{"formula": "Pd5Se (100)", "sg": "C2/m", "case": "film 11.5 angstroms in thickness", "xc": "r2SCAN+SOC", "work function Φ [eV]": 4.7}
{"formula": "Ti5Mn4Co", "sg": "P4/mmm", "case": "(110) surface, 8.3 Å film", "xc": "r2SCAN+rVV10", "remark": "doubtful", "work function Φ [eV]": 4.5}
{"formula": "CaIrGa4 (001)", "sg": "Pmma", "case": "film 6.9 angstroms in thickness", "xc": "r2SCAN+SOC", "work function Φ [eV]": 3.4}
{"formula": "Zn3In", "sg": "Cmcm", "case": "(110) surface, 9.7 Å film", "xc": "hybrid DFT (HSE06)", "remark": "doubtful", "work function Φ [eV]": 3.9}
{"formula": "ScVB4 (11-20)", "sg": "P6/mmm", "case": "film 6.0 angstroms in thickness", "xc": "DFT (r2SCAN)", "work function Φ [eV]": 4.5}
{"formula": "MoRu4Al3 (100)", "sg": "I4/mmm", "case": "film 8.5 angstroms in thickness", "xc": "hybrid DFT (HSE06)", "work function Φ [eV]": 4.8}
{"formula": "Sc3GeS2", "case": "(001) film, about 11 Å thick ({110} on the underlying cubic axes), with Al for the outermost Sc", "xc": "TM", "work function Φ [eV]": 4.5}
{"formula": "CaPtZnAl2 (100)", "sg": "I4mm", "case": "film 6.2 angstroms in thickness", "xc": "DFT (LDA)", "work function Φ [eV]": 3.5}
{"formula": "Nb5Sn (100)", "sg": "Cmmm", "case": "film 4.6 angstroms in thickness", "xc": "AM05", "work function Φ [eV]": 4.0}
{"formula": "Ra2AuO3", "case": "(001) film, about 13 Å thick (on the ordered crystal's own axes), with Ca for the outermost Ra", "xc": "DFT (r2SCAN)", "work function Φ [eV]": 2.8}
{"formula": "titanium monoselenide (TiSe)", "case": "(11-20) surface slab, roughly 8 angstroms thick", "xc": "DFT (r2SCAN)", "work function Φ [eV]": 3.8}
{"formula": "MgPd8 (100)", "sg": "I4/mmm", "case": "film 8.2 angstroms in thickness", "xc": "r2SCAN+SOC", "work function Φ [eV]": 4.6}
{"formula": "Co2Cu2Al (10-11)", "sg": "R-3m", "case": "film 6.6 angstroms in thickness", "xc": "DFT-PBEsol", "work function Φ [eV]": 4.4}
{"formula": "Cu2InFeSe4 (100)", "sg": "I-42m", "case": "film 8.5 angstroms in thickness", "xc": "DFT (r2SCAN)", "work function Φ [eV]": 5.2}
{"formula": "Ti2Ag (101)", "sg": "I4/mmm", "case": "film 11.3 angstroms in thickness", "xc": "DFT (LDA)", "work function Φ [eV]": 3.3}
{"formula": "Co2AlSi (110)", "sg": "P4/mmm", "case": "film 11.4 angstroms in thickness", "xc": "DFT-PBEsol", "work function Φ [eV]": 5.0}
{"formula": "Ti2Ru4PtAl3 (11-20)", "sg": "R3m", "case": "film 8.5 angstroms in thickness", "xc": "DFT-PBEsol", "work function Φ [eV]": 4.8}
{"formula": "AuAg5 (10-10)", "sg": "P-62m", "case": "film 4.3 angstroms in thickness", "xc": "DFT (r2SCAN)", "remark": "doubtful", "work function Φ [eV]": 4.4}
{"formula": "BaZnAl3", "case": "(100) film, about 13 Å thick, with Cd for the outermost Zn", "xc": "DFT-PBEsol", "work function Φ [eV]": 3.6}
{"formula": "Hf2PtS3Se3", "case": "point defect Bi_{Se} (site 1 of 3) in a sheet, 1/9 substitution", "xc": "DFT-PBEsol", "remark": "doubtful", "work function Φ [eV]": 4.8}
{"formula": "LuIrAl", "sg": "P-62m", "case": "(10-10) surface, 17.9 Å film", "xc": "r2SCAN+SOC", "work function Φ [eV]": 3.3}
{"formula": "BaZrIr (100)", "sg": "P4/nmm", "case": "film 14.0 angstroms in thickness", "xc": "hybrid DFT (HSE06)", "work function Φ [eV]": 2.6}
{"formula": "V2Pt3", "sg": "I4/mmm", "case": "(110) surface, 3.8 Å film", "xc": "DFT (r2SCAN)", "work function Φ [eV]": 4.9}
{"formula": "TaNbWMo3 (100)", "sg": "P21/m", "case": "film 13.5 angstroms in thickness", "xc": "HSEsol", "work function Φ [eV]": 4.7}